Calculated properties

We ran RPBE on substitutional Cu on the Si sublattice at the Σ9 (221)[1-10] symmetric tilt boundary in fluorite CoSi2 (0.79 at/nm² of solute) (remark: not checked against measurements) and found that its segregation energy from the same sort of site in bulk CoSi2 (negative if bound) (most stable site) is -0.53 eV.